r²SCAN (VASP) gives Al solute atom at an B lattice site, coherent TB on (111), in BP [F-43m] (rotational twin, charge state 0) a net atomic charge of Al from Bader analysis, site nearest the fault plane of 2.2 e, a minimum Al–P separation for the site nearest the fault plane of 2.208 Å, an off-site shift Δr(Al) at the site closest to the fault of 0.01 Å, a Q<sub>Bader</sub>(Al), far from the fault of 2.2 e, a distance from Al to its nearest P neighbor in the bulk-like region far from the fault of 2.206 Å and an off-site shift Δr(Al) at a site remote from the fault of 0.00 Å.
r²SCAN on r²SCAN+rVV10 geometries predicts that a surface Al atom (bonded to 3 O, and to Cl of the adsorbate; 0.3 Å above the adsorbate-free surface's top heavy atom; one of 3 alike) beside intact adsorbed TaCl5 on bare α-Al2O3(0001) (coverage 0.73 per nm²) has a ground-state partial charge on Al from Bader analysis of 2.46 e, a Bader atomic charge q(Al) in the core-hole final state, hole charge counted of 2.88 e and a max–min spread in initial-state Al 2p3/2 chemical shifts among like atoms of 0.29 eV.
r²SCAN on r²SCAN+rVV10 geometries gives a surface Al atom (bonded to 3 N, and to F of the adsorbate; 0.2 Å above the adsorbate-free surface's top heavy atom) beside reacted NF3 (split into N (on N) and 3 × F (on Al)) on clean AlN(10-10) (coverage = 1.08/nm2) (remark: other products may be lower) a ground-state partial charge on Al from Bader analysis of 2.43 e and a Bader atomic charge q(Al) in the core-hole final state, hole charge counted of 2.78 e.
r²SCAN predicts that an extra Al atom in amorphous Zn2SiO4 (charge +1, mean over cells) (remark: a learned potential made the glass; charge or spin leaves the guest in some cells) has a q<sub>Bader</sub>(Al) at the starting point of migration of 2.59 e, a M<sub>tot</sub> (initial state of migration) of 0 μ_B, a first-neighbor distance of Al at the starting point of the migration path of 1.71 Å and a lattice strain energy of the amorphous network before the migration jump of 8.25 eV.
r²SCAN gives Al interstitial in a-Y<sub>2</sub>Si<sub>2</sub>O<sub>7</sub> (charge: +1, configurational average over supercells) (remark: a learned potential made the glass) a q<sub>Bader</sub>(Al) at the starting point of migration of 2.58 e, a M<sub>tot</sub> (initial state of migration) of 0 μ_B, a first-neighbor distance of Al at the starting point of the migration path of 1.77 Å and a lattice strain energy of the amorphous network before the migration jump of 9.38 eV.
r²SCAN gives an Al atom (bonded to 8 Ti at 2.69 to 2.86 Å and 1 Hf at 3.00 Å; in the electrode's outer plane) in a stack of m-phase HfO<sub>2</sub>(001) contacted on both sides by Ti<sub>3</sub>AlC(001) (remark: one small model of the interface; the stack's own moments are left out) a Bader partial charge q of aluminum (ground state) of -1.29 e.
r²SCAN on r²SCAN+rVV10 geometries predicts that an Al atom (bonded to 3 C, and to O of the surface) of intact adsorbed AlEt3 on Ir(111), with a quarter layer of O in fcc hollows (2×2) (coverage 0.98 per nm²) (remark: at best metastable, as a reacted form is lower) has a ground-state partial charge on Al from Bader analysis of 2.31 e, a Bader atomic charge q(Al) in the core-hole final state, hole charge counted of 2.40 e and an adsorbate Bader electron gain in the core-hole state (overstates charge transfer) of 0.53.
r²SCAN predicts that an added Al atom in a-SiN:H (H content 20 at.%) (charge state +1, averaged over the lowest-energy site in each cell) (remark: the glass is a bond-switching model; the guest binds to a flaw of the glass in some cells) has a Q<sub>B</sub>(Al) of 2.48 e and a spin moment of the whole cell (N↑ − N↓) of 0 μ_B.
r²SCAN on r²SCAN+rVV10 geometries gives an Al atom (in C2H6Al; bonded to 2 C, and to 3 Mo of the surface) of the adsorbed product of the step AlMe3 → AlMe2* + Me* on bare Mo(110) surface (coverage = 0.89/nm2) (remark: the product may have lower forms) a ground-state partial charge on Al from Bader analysis of 1.65 e, a Bader atomic charge q(Al) in the core-hole final state, hole charge counted of 0.78 e and an adsorbate Bader electron gain in the core-hole state (overstates charge transfer) of 1.60.
r²SCAN+rVV10 gives single Al adatom on a free-standing pristine 1H-MoSe<sub>2</sub> monolayer (at its adsorption site) a Q<sub>B</sub>(Al) of 0.93 e and a closest Al–Se distance of 2.67 Å.
r²SCAN on r²SCAN+rVV10 geometries gives an Al atom (in AlClHO; bonded to O and Cl, and to 2 O of the surface) of the adsorbed product of the step O-AlCl2* + H2O → O-AlCl(OH)* + HCl (earlier: AlCl3 monomer binds at O-H and loses Cl as HCl) on (101) face of alpha-cristobalite SiO<sub>2</sub> carrying 4.9 hydroxyls per square nanometre as single silanols (coverage = 0.61/nm2) (remark: the product may have lower forms) a ground-state partial charge on Al from Bader analysis of 2.47 e, a Bader atomic charge q(Al) in the core-hole final state, hole charge counted of 2.88 e and an adsorbate Bader electron gain in the core-hole state (overstates charge transfer) of 0.26.
r²SCAN on r²SCAN+rVV10 geometries predicts that a surface Al atom (bonded to 6 Ru and 3 Al, and to C and Mo of the adsorbate; 0.1 Å below the adsorbate-free surface's top heavy atom) beside reacted Mo(CO)6 (split into C5MoO5 (on Al and Ru) and CO (on Al and Ru)) on clean RuAl(110) (coverage = 1.00/nm2) (remark: other products may be lower) has a ground-state partial charge on Al from Bader analysis of 2.02 e and a Bader atomic charge q(Al) in the core-hole final state, hole charge counted of 0.69 e.